DFT results

Calculations on perovskite SrHfO3 with 1 Ce for Hf in 8 formula units (stress-free, space group P-1, pseudocubic axes a ≤ b ≤ c, single domain at 0 K and fixed strain) with r²SCAN+rVV10 with PBEsol's Born charges and ε∞ (remark: this method missed its lab check) yield a lowest principal static permittivity of 26.2, a middle principal static permittivity of 27.3 and a highest principal static permittivity of 33.9.
Calculations on a rutile TiO2 supercell of 8 formula units with 1 Ti replaced by Zn and another 1 Zn added interstitially (lowest arrangement found, stress-free, space group Cm, the ideal rutile cell's axes a ≤ b, single domain at 0 K and fixed strain) with LDA (remark: the same calculation in r2SCAN+rVV10 missed its lab check; functionals give different forms of the rutile cell; functionals disagree over twofold along one direction; functionals disagree on whether it's polar; the relaxation didn't fully converge; undoped rutile TiO2 comes out much too soft) yield a lowest principal static permittivity of 81.8, a middle principal static permittivity of 108 and a highest principal static permittivity of 125.